Computed values

CdHgZnS3 (P3m1) by DFT-LDA -> bulk modulus 80 GPa